Calculated properties

| Formula | Space group | System | Functional | Remark | Result | experiment |
|---|---|---|---|---|---|---|
| YZn₂Sn₂ | Cmcm | (001) slab, 4.3 Å film | r2SCAN | - | work function 4.35 eV | - |
| InGaNb₂O₈ | P2 | - | PBEsol | - | volume 11.3 Å³ per atom | - |
| Ga₅As₃Sb₂ | I4̄m2 | - | r2SCAN+rVV10+SOC | doubtful: it includes the strain energy of another functional's geometry | formation energy from the elements -0.31 eV per atom | - |
| Ag3AuS2 | C2/c | neutral O interstitial, 24-atom cell | LAK | - | calculated width of the largest electronic gap close to E_F 1.417 eV; calculated ε(lowest unoccupied) − ε(highest occupied) 1.417 eV | - |
| PtAgCu₃ | I4mm | - | AM05 | - | D(E) averaged from about 0.4 eV below to about 0.4 eV above E_F 0.416 states/eV per atom | - |
| Pd₂Ni₁₂Ge₇ | P6̄ | - | optB86b-vdW | - | D(E) averaged from about 0.4 eV below to about 0.4 eV above E_F 0.439 states/eV per atom | - |
| MnPdO4 | P21/c | - | r2SCAN+rVV10 | - | max. atomic spin moment m_s 2.518 μ_B | - |
| Nb₆C₅N | P3̄1m | (101̄0) slab, 13.8 Å film | r2SCAN | - | D(E) averaged from about 0.2 eV below to about 0.2 eV above E_F 0.486 states/eV per atom | - |
| NbMo₄ | I4/m | - | HSE06 | - | calculated band gap 0.00 eV | - |
| Li₂TlMnBr₆ | P1̄ | neutral Liᵢ, 30-atom cell, from the pure elements | HSE06 | doubtful: it includes the strain energy of another functional's geometry | formation energy E_f -3.01 eV | - |
| Rh₃Zn₂Al | Cmmm | - | PBEsol | - | frequency of the lowest Γ-point optical mode (negative values denote imaginary frequencies) 87.72 cm⁻¹ | - |
| MgPtAs | F4̄3m | neutral As_Pt, 48-atom cell, from the pure elements | PBEsol | doubtful | formation energy E_f 0.90 eV | - |
| FrLuS₂ | P6₃/mmc | (112̄0) slab, 9.9 Å film | HSE12 | - | ionisation energy 4.50 eV | - |
| CuInHfO₄ | Pmc2₁ | Ti_Hf, 1 in 4 | r2SCAN | - | a 3.175 Å; b-axis lattice constant 9.982 Å; lattice parameter c 5.472 Å; mean distance between the dopant and its 6 nearest neighbours 2.023 Å; change in cell volume per atom -2.107 % | - |
| ZrInTe | I4/mmm | (100) slab, 6.0 Å film | GAM | doubtful: it includes the strain energy of another functional's geometry | γ_surf 0.80 J m⁻² | - |
| Mg₂Zn₄S₅Te | P3 | neutral Va_Zn (next to 4 S), 36-atom cell, from the pure elements | r2SCAN | - | formation energy E_f 4.68 eV | - |
| Mg₃Y₃Cu₂Ga | P31m | neutral Va_Cu, 27-atom cell, from the pure elements | PBEsol | - | formation energy E_f 1.15 eV | - |
| RbKAlF5 | Pmmm | Sr substituting for K, 1 in 4 | PBEsol+D3(BJ) | doubtful: it includes the strain energy of another functional's geometry | energy of substitution 1.08 eV | - |
| K₂SCl₄Br₂ | I4/m | (101) slab, 5.7 Å film | SevenNet-l3i5 (machine-learned potential) | - | γ_surf 0.02 J m⁻² | - |
| LaPtGa₂ | - | (001)-oriented film, about 9 Å thick (on the ordered crystal's own axes), with Sn for the outermost Ga | PBEsol | - | D(E) averaged from about 0.2 eV below to about 0.2 eV above E_F 0.770 states/eV per atom | - |
| Rh2Al5 | P63/mmc | - | HSE12s | - | D(E) averaged from about 0.4 eV below to about 0.4 eV above E_F 0.122 states/eV per atom | - |
| CaCoNiSi₂ | I4̄m2 | neutral Va_Ca, 25-atom cell, from the pure elements | MACE-MPA-0 (machine-learned potential) | - | formation energy E_f 3.20 eV | - |
| CV₂ | Pbcn | - | PBEsol | - | formation energy from the elements -0.55 eV per atom | CV2 (phase not stated): formation enthalpy -147.28 kJ/mol (298 K) |
| RbK2OsO4 | I-4m2 | (100) surface, 6.3 Å film | r2SCAN | doubtful: the reference from which the result counts may be unsound | γ_surf 0.45 J m⁻² | - |